Computed values

gaseous IrCp(CO)(NH3), name: ammine(carbonyl)(cyclopentadienyl)iridium / binary-encounter-Bethe (BEB) theory on Hartree-Fock orbitals with an ωB97M-V threshold (remark: not checked against measurements; Hartree-Fock's electronic state may differ from DFT's) / maximum total electron-impact ionization cross section 23.6 Å² / electron energy at which the ionization cross section peaks 75 eV
gaseous GaH2, name: gallium dihydride / binary-encounter-Bethe (BEB) theory on Hartree-Fock orbitals with an ωB97M-V threshold (remark: not checked against measurements) / maximum total electron-impact ionization cross section 4.39 Å² / electron energy at which the ionization cross section peaks 60 eV